At the DSH level, CBr2Se4 in Pna21 (+1.5% uniaxial strain along [010], other dimensions held) shows a theoretical band-gap energy of 3.0 eV.
According to HSE03, barium metasilicate (BaSiO$_{3}$) in R$\bar{3}$m (+0.75% (0001) biaxial strain) has a theoretical band-gap energy of 4.9 eV.
At the LDA level, Ba$_{6}$AlBiSb in P$\bar{6}$ shows a theoretical band-gap energy of 0.0 eV.
According to HSE06, Ca2CrI6 in P-31m (at 1 GPa) has a theoretical band-gap energy of 0.0 eV.
According to PBEsol, La$_{2}$Pt$_{8}$NiPd in P6/mmm (-1% (10$\bar{1}$0) biaxial strain) has a theoretical band-gap energy of 0.0 eV.
According to HSE06, GaAlSTeSe in P1 (-1.5% (100) biaxial strain) has a theoretical band-gap energy of 2.9 eV.
According to HSE06, chromium(III) sulfide (Cr$_{2}$S$_{3}$) in R$\bar{3}$c has a theoretical band-gap energy of 0.9 eV. As measured, Cr2S3 (phase not stated) has a band gap of 0.9 eV.
At the HSE12s level, ordered Zr$_{0.5}$Ti$_{0.5}$S$_{0.5}$Se$_{1.5}$ in Pm (uniaxial strain ∥ [001]: +0.5%) shows a theoretical band-gap energy of 0.6 eV.
At the PBEsol+DMFT level, Pt$_{7}$Ni$_{4}$ in P$\bar{1}$ shows a theoretical band-gap energy of 0.0 eV.
At the optB86b-vdW+SOC level, MnPt2Sb in I4/mmm shows a theoretical band-gap energy of 0.0 eV.
According to r2SCANh, Li$_{3}$NbS$_{2}$Se$_{2}$ in Cmm2 (+1.6% (100) biaxial strain) has a theoretical band-gap energy of 3.4 eV.
At the PBEsol level, Sr$_{2}$MgAsPO$_{8}$ in R3m shows a theoretical band-gap energy of 3.8 eV.